DFT results

Within r2SCAN+rVV10//rev-vdW-DF2, CH3C(O)2CHC(CH3)O* + O* → CH3C(O)2CHC(CH2)O* + OH* on Rh(211) (remark: the same calculation in rev-vdW-DF2 missed its lab check; the slab's lower magnetic state isn't used) is found to have an activation barrier with respect to the separately adsorbed reactants of 1.04 eV.
Within PBEsol on HSE06 geometries, Fe on Si's site in β-Si3N4 in P63/m (charge +1, spin 5/2, about Cs symmetry, nucleus: N with 2 Si at 1.74 Å and 1 Fe at 1.85 Å, 1.85 Å from the atom with the most spin) (remark: a state with opposed spins is lower; not HSE06's ground state; not a gapped ground state in this method) is found to have a ¹⁴N isotropic hyperfine coupling constant of 0.53 MHz, a ¹⁴N anisotropic hyperfine constant b (A∥ = a + 2b) of 1.83 MHz, a ¹⁴N quadrupole coupling constant e²qQ/h of 1.53 MHz and a N↑ − N↓ in the atom's Voronoi cell of 0.166 electrons.
Within scalar-relativistic r2SCAN, the Li–Ne pair (neutral atoms, isolated) (putative electronic ground state) is found to have a HOMO energy at 1.2 Å of -2.90 eV, a HOMO energy at 1.3 Å of -2.89 eV, a HOMO energy at 1.4 Å of -2.88 eV, a HOMO energy at 1.5 Å of -2.88 eV, a HOMO energy at 1.6 Å of -2.89 eV and a HOMO energy at 1.8 Å of -2.92 eV.
A surface Si atom (bonded to 3 Co and 2 Si, and to C of the adsorbate; 0.1 Å above the adsorbate-free surface's top heavy atom; one of 2 alike) beside intact adsorbed CpH on pristine CoSi2(111) terminated by a complete Si–Co–Si triple layer (surface coverage 0.91 nm⁻²) was studied in r2SCAN on r2SCAN+rVV10 geometries, where its Si Bader charge (ground state) equals 1.01 e and its Bader charge of Si with the core hole (hole charge included) equals -0.03 e.